DFT results

Compound & Space group & Method & Remark & Enthalpy of formation [eV per atom] \\
\hline
Na2YBiTe4 & P2/m & DFT (LDA) & doubtful: it includes the strain energy of another functional's geometry & -0.9 \\